Task: estimate the r2SCAN+D3(BJ) result for CsLaTe2 (R-3m, No. 166) (remark: doubtful: it includes the strain energy of another functional's geometry).
Answer: enthalpy of formation -1.8 eV per atom

Task: estimate the DFT (r2SCAN) result for Ti4SnTe8 (F-43m, No. 216) (remark: doubtful).
Answer: enthalpy of formation -0.7 eV per atom

Q: What does PET-OMat-S (machine-learned potential) give for La2Sc2HfZrPt4 (C222)?
A: The enthalpy of formation is -1.0 eV per atom.

Task: estimate the DFT (r2SCAN) result for Ba2SrY3Ag3In3 (Imm2, No. 44) (remark: doubtful: it includes the strain energy of another functional's geometry).
Answer: enthalpy of formation -0.3 eV per atom

Task: estimate the SevenNet-l3i5 (machine-learned potential) result for a sheet of NbSnS2Se2 (C2/m, No. 12) (1-layer) (remark: doubtful: it includes the strain energy of another functional's geometry).
Answer: enthalpy of formation -0.6 eV per atom

Q: What does hybrid DFT (HSE06) give for Cd3PbSnSe2Te3 (C2, No. 5) (remark: doubtful: it includes the strain energy of another functional's geometry)?
A: The enthalpy of formation is -0.4 eV per atom.

Q: What does DFT (r2SCAN) give for Zn2Ge2Sb3P (C2)?
A: The enthalpy of formation is -0.1 eV per atom.

Task: estimate the DFT (LDA) result for Sb4P2TeS3 (Cm, No. 8) (remark: doubtful: it includes the strain energy of another functional's geometry).
Answer: enthalpy of formation -0.2 eV per atom

Q: What does hybrid DFT (HSE06) give for SrPbCuO2F2 (Cmcm, No. 63) (remark: doubtful: it includes the strain energy of another functional's geometry)?
A: The enthalpy of formation is -2.0 eV per atom.

Q: What does hybrid DFT (HSE06) give for Ti4Ru5Sn (P4/mmm, No. 123) (remark: doubtful: it includes the strain energy of another functional's geometry)?
A: The enthalpy of formation is -0.9 eV per atom.

Task: estimate the r2SCAN+D3(BJ)-ATM result for Zr2ScPt3Zn3 (Amm2, No. 38).
Answer: enthalpy of formation -0.9 eV per atom

Task: estimate the hybrid DFT (HSE06) result for monoclinic cobalt monogermanide (C2/m, No. 12) (remark: doubtful: it includes the strain energy of another functional's geometry).
Answer: enthalpy of formation 0.1 eV per atom

Q: What does SevenNet-l3i5 (machine-learned potential) give for Sc2In2GaN5 (Immm, No. 71)?
A: The enthalpy of formation is -0.6 eV per atom.

Q: What does DFT-PBEsol give for Ta2IrCo2 (P4/mbm)?
A: The enthalpy of formation is -0.4 eV per atom.

Task: estimate the WC result for Ca2LaBiO6 (R-3) (remark: doubtful: it includes the strain energy of another functional's geometry).
Answer: enthalpy of formation -2.4 eV per atom

Q: What does DFT (r2SCAN) give for Pd2CuSn4 (R-3m, No. 166)?
A: The enthalpy of formation is -0.3 eV per atom.

Task: estimate the MACE-MPA-0 (machine-learned potential) result for CsRbNa2Cu2P2 (Pm, No. 6).
Answer: enthalpy of formation -0.3 eV per atom

Q: What does DFT (LDA) give for MnPtCo2Ni4B8 (Cm) (remark: doubtful: it includes the strain energy of another functional's geometry)?
A: The enthalpy of formation is -0.3 eV per atom.

Task: estimate the DFT (r2SCAN) result for chalcopyrite MgSiP2 (I-42d).
Answer: enthalpy of formation -0.5 eV per atom

Q: What does rVV10 give for a sheet of PtInF6 (C2/m, No. 12) (1-layer)?
A: The enthalpy of formation is -1.7 eV per atom.

Task: estimate the DFT-PBEsol result for Mg4PtCu (I422).
Answer: enthalpy of formation -0.4 eV per atom

Task: estimate the hybrid DFT (HSE06) result for ZrTaW2C4 (P21/m, No. 11) (remark: doubtful: it includes the strain energy of another functional's geometry).
Answer: enthalpy of formation -0.4 eV per atom

Task: estimate the r2SCAN+D3(BJ) result for LuScCl4Br2 (C2, No. 5).
Answer: enthalpy of formation -2.4 eV per atom

Task: estimate the hybrid DFT (HSE06) result for Cs2LiSb (Cmcm, No. 63).
Answer: enthalpy of formation -0.5 eV per atom

Task: estimate the hybrid DFT (HSE06) result for Ca3IrIn3Ge2 (P-62m, No. 189) (remark: doubtful: it includes the strain energy of another functional's geometry).
Answer: enthalpy of formation -0.6 eV per atom

Task: estimate the DFT (r2SCAN) result for ordered Sr0.5Ca0.5F (R-3m, No. 166).
Answer: enthalpy of formation -3.1 eV per atom

Q: What does DFT-PBEsol give for Ag2CuIn4 (C2/m, No. 12)?
A: The enthalpy of formation is 0.0 eV per atom.

Q: What does SevenNet-0 (machine-learned potential) give for Zn2PCl (I-42d, No. 122)?
A: The enthalpy of formation is -0.5 eV per atom.

Task: estimate the DFT (r2SCAN) result for MgCd3Te3Se (R3m).
Answer: enthalpy of formation -0.7 eV per atom

Task: estimate the DFT (r2SCAN) result for HfPdCuIn (F-43m, No. 216).
Answer: enthalpy of formation -0.5 eV per atom

Q: What does SevenNet-l3i5 (machine-learned potential) give for RhCo3Ni2 (P3m1)?
A: The enthalpy of formation is 0.0 eV per atom.

Q: What does mBEEF give for FeTi2Si2 (C2/m, No. 12) (remark: doubtful: it includes the strain energy of another functional's geometry)?
A: The enthalpy of formation is -0.6 eV per atom.